Zn4B6O12Se [I-43m, no. 217]
functional: r²SCAN+rVV10
bulk modulus B: 194 GPa

Na3Ga3Te2O12 garnet
functional: r2SCAN
bulk modulus B: 114 GPa